Calculated properties

* W$_6$Se$_3$S (space group No. 38): HSE (remark: doubtful: it includes the strain energy of another functional's geometry) E$_{form}$ 0.2 eV per atom
* Sc$_3$FeIn$_3$Ge$_2$ (space group No. 189): r²SCAN (remark: doubtful: it includes the strain energy of another functional's geometry) E$_{form}$ -0.4 eV per atom